{"formula": "Ba7In3O2(010) surface", "sg": "Cmmm", "xc": "DFT (r2SCAN)", "adsorption energy of whole NH3 in r2SCAN [eV]": -0.44}
{"formula": "HgZn2S3", "sg": "Cc", "xc": "r²SCAN+rVV10", "energy of formation [eV per atom]": -0.71}
{"formula": "HfTi2O6", "sg": "C2/m", "xc": "DFT (r2SCAN)", "electronic permittivity by r2SCAN": 5.36}
{"formula": "BaMg2Pt", "sg": "Cmcm", "xc": "r²SCAN+rVV10", "calculated band gap [eV]": 0.00}